formula & case & theory & remark & result \\
\hline
polarite (Pd$_{2}$PbBi) & after r2SCAN structural relaxation, unit cell with b < a < c & LAK + Boltzmann transport with a constant mean free path & not checked against measurements & transverse orbital magnetoresistance Δρ/ρ (averaged over three axes, with field times mean free path at 100 T nm) 3.5 %; transverse orbital magnetoresistance Δρ/ρ (averaged over three axes, with field times mean free path at 1000 T nm) 63 %; longitudinal orbital magnetoresistance Δρ/ρ (averaged over three axes, with field times mean free path at 100 T nm) 1.4 %; longitudinal orbital magnetoresistance Δρ/ρ (averaged over three axes, with field times mean free path at 1000 T nm) 21 % \\
(Mg, Ti)-codoped w-GaN with Mg on 12.5% and Ti on 12.5% of cation sites & zero external stress, random alloy modelled by one Ga$_{36}$Mg$_{6}$Ti$_{6}$N$_{48}$ SQS & DFT-r2SCAN & not checked against measurements & longitudinal sound speed along c at open circuit 7.71 km/s \\
monoclinic P21/c ZrO$_{2}$ doped with 9.38% Ti on the cation sites & zero external stress, random alloy modelled by one Zr$_{29}$Ti$_{3}$O$_{64}$ SQS & DFT-HSE06 & - & mean static permittivity (at fixed strain) 21.2; lowest principal static permittivity (at fixed strain) 16.8; middle principal static permittivity (at fixed strain) 21.8; highest principal static permittivity (at fixed strain) 25.0 \\
hawleyite (cadmium(II) sulfide) & substitutional P impurity at the S site (P$_\text{S}$) & DD-RSH-CAM & - & distance from the P atom to its nearest neighbour, S (charge +3) 2.02 Å; displacement of the P atom from the lattice site (charge +3) 1.30 Å; distance from the P atom to its nearest neighbour, S (charge +2) 2.10 Å; displacement of the P atom from the lattice site (charge +2) 1.12 Å; distance from the P atom to its nearest neighbour, S (charge +1) 2.20 Å; displacement of the P atom from the lattice site (charge +1) 0.70 Å \\
freestanding rutile-type TiO$_{2}$ (P42/mnm) nanosheet with (101) faces and a thickness of 5 cation layers & bare surfaces & PBEsol on r2SCAN+rVV10 geometries & not checked against measurements; these methods wrongly put other TiO2 phases below rutile & energy relative to the bulk rutile (P42/mnm) phase 366.9 meV per cation \\
Ru(0001) (clean surface) & reaction SiMe2(nBu)(NMe2) → SiMe2(nBu)* + NMe2* (SiMe2(nBu)(NMe2) = butyl(dimethylamino)dimethylsilane), cell footprint 1.01 nm² & RPBE//r2SCAN+rVV10 & not checked against measurements & reaction energy (from the separated reactants to the adsorbed products, with the surface annealed) 0.66 eV \\
monoclinic (P21/c) HfO2 with Sn on 6.25% of the cation sites & clamped to the polar phase's (001) plane at -2% biaxial strain, in its own lowest orientation, one quasi-random Hf30Sn2O64 cell & r2SCAN+rVV10 & - & monoclinic angle 97.9 degrees; volume per cation site 33.31 Å³; mean in-plane stress (positive if tensile) -9.7 GPa \\
B$_{2}$H$_{6}$ adsorbed on hydroxylated m-ZrO$_{2}$($\bar{1}$11), 4.5 bridging OH nm⁻² & coverage 0.75 per nm², reacted: 1 of its B on 1 O, 1 of its H on 1 Zr, 1 of its B on 1 Zr, rearranged, and in the adsorbate 1 B-H bond opened, and in the surface 1 Zr-O bond opened and 1 Zr-O bond formed & RPBE-D3//r2SCAN+rVV10 & not checked against measurements; other products may be lower & reactive adsorption energy from the gas (negative if exothermic) -0.88 eV \\
elementary step SiCl$_{3}$OH* + * → SiCl$_{3}$* + OH* on Si-terminated Mo$_{5}$Si$_{3}$(110) & - & harmonic transition-state theory on RPBE//rev-vdW-DF2 & the saddle is mainly another motion than the bond's breaking; the reactant is unbound in this method, so this means little & log10 of the forward rate constant in s⁻¹ (200 °C) 2.6; log10 of the forward rate constant in s⁻¹ (300 °C) 4.2; log10 of the forward rate constant in s⁻¹ (400 °C) 5.3 \\
Mg substituting for Al at the (112)[1-10] symmetric tilt grain boundary in θ-CuAl2 & one solute atom per 0.83 nm² & DFT-PBEsol & not checked against measurements; the fracture surfaces are metastable & Rice-Wang change in the work of separation per solute atom (negative if embrittling) (solute at its most stable site on either fracture surface) -0.24 eV \\
silanol-terminated SiO$_{2}$ (α-cristobalite, (101) face) with 4.9 single ≡Si–OH sites per nm² & N atom (in C6H18N3Sn; bonded to 2 C and Sn; accepting an H bond from O; one of 2 alike) of the adsorbed product of the step O-H* + Sn(NMe2)4 → O-Sn(NMe2)3* + HNMe2, adsorbate coverage of 0.61 per nm² & HSE06 ΔSCF on r2SCAN+rVV10 geometries & its lab check passed, but had no case like this; the product may have lower forms & core-level N 1s binding energy (from the vacuum level of the adsorbate-free surface, calibrated to one measured line) 404.78 eV \\
gaseous W(CO)5(PH3) & name: pentacarbonyl(phosphine)tungsten & binary-encounter-Bethe (BEB) theory on Hartree-Fock orbitals with an ωB97M-V threshold & not checked against measurements; its ionization threshold is unsure; Hartree-Fock's electronic state may differ from DFT's & total electron-impact ionization cross section at 8 eV 0.112 Å²; total electron-impact ionization cross section at 10 eV 1.29 Å²; total electron-impact ionization cross section at 12 eV 2.46 Å²; total electron-impact ionization cross section at 15 eV 4.04 Å²; total electron-impact ionization cross section at 20 eV 7.57 Å²; total electron-impact ionization cross section at 30 eV 14.5 Å² \\